[DFT (r2SCAN)] TiNi2Al9 (P-1) (remark: doubtful: the cell and its end members may not have kept one structure): energy of mixing ΔE_mix (reference states: NiAl3 and TiAl3, both in space group C2/m) = 59.45 meV per atom